Calculated properties

Calculations on S substituting for O (site 2 of 2) in CrO2 (Pnma) (12.5% S) with LAK yield a DOS within ~0.4 eV of E_F of 0.328 states/eV per atom, a spin polarization around the Fermi energy of 90.63 % and a largest local spin magnetic moment μ_spin of 2.488 μ_B.

Calculations on a neutral In monovacancy in LaAu₃In₄ (P4/mmm) (periodic cell with 32 atoms) with HSE12 yield a DOS within ~0.4 eV of E_F of 0.367 states/eV per atom.

With HSEsol, we obtain for La₃Fe₂Cu₂Si₄ (Immm) a DOS within ~0.4 eV of E_F of 0.483 states/eV per atom.

Calculations on a neutral Al vacancy (9-fold site) in FeAl3Si2 (I4cm) (24-atom cell) with DFT-HSE06 yield a DOS within ~0.4 eV of E_F of 0.209 states/eV per atom.

With MGGAC, we obtain for a neutral In monovacancy (site 1 of 2) in YIn₃Te₄ (R3̄m) (periodic cell with 32 atoms) a DOS within ~0.4 eV of E_F of 0.274 states/eV per atom.

With DFT (LDA), we obtain for a substitutional Hf impurity at the Zr site in Zr₂Fe₃Si (P6₃/mmc) (Hf doping level: 25%) a DOS within ~0.4 eV of E_F of 0.784 states/eV per atom, a spin polarization around the Fermi energy of -17.87 %, a net spin magnetic moment per cell of 7.364 μ_B and a largest local spin magnetic moment μ_spin of 1.414 μ_B.

With MS0, we obtain for a neutral Pd-on-Al antisite in BaPd₂Al (R3̄m) (periodic cell with 52 atoms) a DOS within ~0.4 eV of E_F of 0.435 states/eV per atom.

Calculations on a neutral Y-on-Sn antisite (12-fold site) in Y₂Sn₃Sb (I4₁/amd) (periodic cell with 24 atoms) with DFT-r2SCAN yield a DOS within ~0.4 eV of E_F of 0.433 states/eV per atom.